Relaxed structures from a DFT study of these cases:
- an O vacancy with 2 N in place of 2 O beside it near the interface of amorphous SiO2 on amorphous InGaZnO4
- an O vacancy near the interface of amorphous SiO2 on amorphous InGaZnO4

They can include metastable forms and reference structures, such as a clean host or a free molecule. Learned potentials proposed many of the starting structures, and made any amorphous part.

A periodic cell (Ga20In20N2O147Si35Zn20, charge +3, net moment 1 μB), relaxed in HSE06:
244
Lattice="11 0 0 0 11 0 0 0 26.3236" pbc="T T T"
O 6.918 4.585 0.016
Si 9.373 10.108 0.031
O 4.76 10.35 0.071
O 7.681 10.017 0.18
O 9.87 0.568 0.324
Zn 8.933 2.144 0.372
O 6.782 1.939 0.475
Zn 0.495 5.873 0.475
O 1.626 7.528 0.504
O 4.706 3.771 0.615
Ga 6.306 0.181 0.697
O 2.154 2.51 0.698
O 2.123 10.429 0.797
In 5.454 5.845 0.923
O 9.597 6.085 0.967
O 6.711 7.501 1.093
O 10.08 9.098 1.111
In 8.693 7.673 1.794
Ga 0.979 8.82 1.829
Zn 3.042 3.905 1.892
O 9.201 3.236 1.967
O 1.137 4.797 2.101
In 1.899 1.029 2.151
O 6.042 10.883 2.481
Ga 10.788 3.658 2.728
O 4.337 5.484 2.672
Zn 4.586 9.487 2.663
O 2.741 8.547 2.84
O 0.018 7.583 3.049
Zn 7.932 2.462 3.083
O 0.742 10.338 3.108
O 3.486 0.021 3.35
O 0.546 2.112 3.364
O 3.227 2.626 3.407
O 6.147 2.914 3.432
O 8.205 8.678 3.549
Zn 0.877 5.994 3.739
Zn 3.695 7.078 3.727
Ga 5.522 4.587 3.809
O 6.999 5.682 3.8
Zn 7.43 10.403 3.805
In 5.024 1.276 3.994
Ga 2.223 9.915 4.147
O 8.547 0.986 4.177
O 10.4 4.588 4.348
O 5.159 8.335 4.257
In 10.62 0.714 4.632
Zn 6.872 7.514 4.681
In 9.971 8.271 4.703
O 2.411 6.235 4.917
Ga 2.52 2.264 5.078
In 8.495 5.079 5.1
O 6.224 0.027 5.285
O 1.693 0.64 5.404
O 4.759 4.685 5.489
O 8.546 7.064 5.687
O 2.601 9.111 5.723
O 10.496 9.944 5.7
O 4.2 1.936 5.875
Zn 5.099 9.398 5.97
O 7.423 3.474 6.069
O 0.173 7.151 6.091
O 1.828 3.607 6.204
Zn 10.861 3.694 6.159
In 7.823 1.326 6.291
O 10.014 1.945 6.315
Ga 3.093 5.045 6.256
Ga 1.893 7.595 6.462
Ga 5.589 3.693 6.831
O 6.206 8.069 7.023
O 9.53 4.951 7.065
In 1.919 10.562 7.242
O 2.922 6.434 7.448
Ga 10.048 6.753 7.487
O 4.249 10.25 7.54
O 8.145 10.649 7.486
Ga 4.434 1.076 7.569
Zn 9.991 9.926 7.562
O 6.016 1.996 7.684
O 3.851 3.949 7.871
Ga 7.512 8.973 7.901
Ga 8.113 4.13 8.019
O 6.414 4.985 7.96
O 2.695 1.292 8.208
O 9.188 8.205 8.236
O 1.55 8.708 8.213
Zn 10.249 1.718 8.324
Ga 2.265 3.046 8.39
Zn 5.687 6.774 8.423
O 0.243 0.057 8.489
O 8.374 2.349 8.56
O 0.47 3.304 8.726
O 0.29 6.252 8.855
In 2.251 7.045 9.383
Ga 6.69 1.758 9.47
O 4.305 7.725 9.533
O 6.806 9.231 9.614
In 4.705 9.723 9.612
Zn 4.593 4.187 9.714
Ga 10.748 4.722 9.672
N 8.852 4.784 9.742
O 4.962 0.812 9.755
Zn 0.846 9.645 9.962
O 2.969 3.062 10.226
O 6.298 3.427 10.291
O 6.31 6.368 10.525
O 3.425 5.63 10.608
O 2.808 10.143 10.738
Ga 7.32 4.939 10.829
O 7.469 0.856 10.901
In 3.108 1.148 10.913
In 8.178 9.935 10.931
O 10.209 10.317 10.903
O 1.408 7.998 11.166
Ga 4.723 6.811 11.3
O 0.496 4.954 11.374
O 9.738 2.437 11.531
Zn 2.347 4.286 11.552
Ga 10.602 0.844 11.887
O 1.285 1.533 12.027
O 4.713 8.481 12.137
In 7.794 2.408 12.187
In 0.452 6.758 12.547
Zn 10.495 3.824 12.646
O 7.612 4.478 12.591
O 5.71 2.501 12.703
In 2.719 9.023 12.694
O 7.561 9.348 12.847
O 3.596 0.994 13.067
O 4.601 5.667 13.096
O 2.476 4.143 13.484
O 2.297 6.846 13.518
N 10.32 8.302 13.514
O 9.89 10.989 13.464
Si 5.051 1.323 13.638
Ga 5.734 9.053 13.599
O 5.971 0.019 13.739
O 10.18 5.478 13.687
Zn 8.491 7.929 13.834
O 1.359 10.108 13.814
In 5.984 4.309 13.921
In 1.885 2.012 14.006
Si 3.187 5.56 13.964
Zn 7.915 0.002 14.157
O 8.23 1.955 14.227
O 10.858 2.65 14.174
Si 10.831 9.848 14.167
O 6.691 7.688 14.563
O 4.091 9.166 14.574
O 5.111 2.467 14.817
Si 9.53 2.474 15.089
Si 9.806 5.381 15.267
O 3.546 5.527 15.528
O 9.145 3.953 15.622
O 6.443 5.191 15.617
O 8.707 6.57 15.552
O 10.32 9.865 15.717
Si 7.061 6.629 15.781
O 2.322 1.891 15.922
O 0.133 5.632 16.117
Si 4.091 9.595 16.154
O 9.864 1.427 16.259
O 5.404 10.54 16.306
O 7.925 10.747 16.409
O 2.78 10.399 16.603
Si 9.551 10.908 16.704
O 4.454 3.631 17.092
Si 3.652 5.018 17.075
O 4.325 8.351 17.128
Si 2.524 0.914 17.168
O 6.722 7.268 17.197
Si 6.533 0.115 17.285
O 6.324 1.706 17.447
O 2.14 4.866 17.629
Si 0.64 5.467 17.647
Si 4.984 2.446 18.038
O 4.499 6.011 18.03
Si 5.305 7.4 17.986
O 1.237 0.907 18.128
O 3.807 1.338 18.077
O 9.937 10.676 18.226
O 0.635 6.96 18.264
O 10.619 4.506 18.447
O 6.555 10.409 18.72
Si 10.945 0.681 19.047
O 10.099 2.037 19.249
O 5.767 8.009 19.41
O 5.374 3.034 19.485
O 2.642 8.084 19.594
Si 10.361 3.549 19.731
Si 1.195 7.364 19.717
Si 5.91 9.552 19.938
O 4.381 9.937 20.305
O 0.355 0.031 20.444
O 3.145 3.988 20.453
O 0.208 8.398 20.466
O 0.678 3.504 20.649
O 9.111 4.082 20.623
O 1.367 6.009 20.563
Si 4.718 3.831 20.72
O 5.29 5.34 20.878
Si 3.363 8.81 20.858
Si 1.791 4.556 21.098
Si 0.655 9.713 21.316
O 6.76 9.782 21.269
O 4.064 7.646 21.746
O 2.22 9.572 21.698
O 4.968 3.016 22.085
Si 5.034 6.399 22.073
Si 8.835 3.98 22.214
O 6.482 6.981 22.427
O 7.558 3.053 22.517
O 1.939 4.703 22.695
O 10.859 9.816 22.691
O 8.907 8.061 22.777
Si 6.795 10.391 22.786
O 6.112 0.848 22.878
O 10.199 3.466 22.912
O 8.566 5.435 22.915
Si 6.147 2.442 23.017
O 8.376 10.631 23.081
Si 7.888 6.888 23.165
O 4.393 5.562 23.33
Si 9.458 9.476 23.362
Si 2.948 5.059 23.891
O 6.129 9.407 23.855
Si 10.596 3.508 24.478
O 5.845 2.874 24.558
O 2.4 6.345 24.732
O 0.744 2.413 24.778
O 3.005 3.707 24.801
O 7.641 6.92 24.782
O 9.695 9.387 24.949
O 2.972 0.928 25.108
O 10.906 4.986 25.106
O 2.887 9.1 25.053
O 9.137 3.246 25.19
Si 2.245 2.381 25.396
In 8.737 5.303 25.624
In 6.255 8.445 25.593
Si 2.814 7.592 25.682
Si 3.172 10.49 25.872
Si 6.001 3.242 26.116
O 4.367 7.298 26.162
